Calculated properties

r2SCAN meta-GGA run on Zn16S15 [I-43m], neutral Zn vacancy finished: change in total cell magnetization due to one vacancy = 0.00 μB
DFT (PBEsol) run on orthorhombic Zr20Al6N15 [Amm2], neutral aluminum vacancy defect finished: change in total cell magnetization due to one vacancy = 0.00 μB
r2SCAN meta-GGA run on In4GeS4 [Pa-3], neutral In vacancy finished: change in total cell magnetization due to one vacancy = 1 μB
r2SCAN meta-GGA run on hexagonal TiSi2N4 [P6_3/mmc], neutral nitrogen vacancy defect finished: change in total cell magnetization due to one vacancy = 3 μB
r²SCAN+rVV10 run on trigonal Bi4GeTe7 [P-3m1], neutral tellurium vacancy defect finished: change in total cell magnetization due to one vacancy = 0.00 μB
r2SCAN meta-GGA run on monoclinic V4ThLa3O12 [Pm], neutral oxygen vacancy defect finished: change in total cell magnetization due to one vacancy = 0.00 μB
r2SCAN meta-GGA run on tetragonal Be2GeSiN4 [I-4], neutral silicon vacancy defect finished: change in total cell magnetization due to one vacancy = 0.00 μB
r2SCAN meta-GGA run on hexagonal TaBe3N3 [P-6m2], neutral nitrogen vacancy defect finished: change in total cell magnetization due to one vacancy = 1 μB